Simulation summary

Calculations on TaCo2Al (Fm-3m) (-1.5% (001) biaxial strain) with DFT-r2SCAN yield a density of 10.59 g/cm³, a mean distance to the nearest neighbour of 2.551 Å, a shortest distance from Ta to its first shell of neighbours of 2.551 Å, a longest distance from Ta to its first shell of neighbours of 2.551 Å and a strain normal to the (001) plane of 1.487 %.